B2GP-PLYP-D3(BJ)//ωB97X-D3(BJ) predicts that the gas-phase dissociative ionization e⁻ + EtCpH → C5H5⁺ (SMILES [C]1=CC=CC1) + C2H5 + 2 e⁻ (parent molecule: 1-ethylcyclopentadiene) (remark: this method's mean absolute error is over its lab check's limit; a ground state's spin is unsure) has a thermodynamic threshold (T = 0 K) of 12.77 eV. ωB97M-V//ωB97X-D3(BJ) predicts that the gas-phase dissociative ionization e⁻ + TaEtCl2 → TaEtCl + Cl⁺ + 2 e⁻ (remark: not checked against measurements; a ground state's spin is unsure) has a thermodynamic threshold (T = 0 K) of 17.65 eV. CCSD(T)//ωB97X-D3(BJ) gives the gas-phase dissociative ionization e⁻ + SnMeCl3 → SnCl3 + CH3⁺ + 2 e⁻ (remark: not checked against measurements) a thermodynamic threshold (T = 0 K) of 12.77 eV. PBE0-D3(BJ)//ωB97X-D3(BJ) predicts that the process InH2(g) + e⁻ → InH(g) + H⁺(g) + 2e⁻ (remark: not checked against measurements) has a thermodynamic threshold (T = 0 K) of 15.06 eV.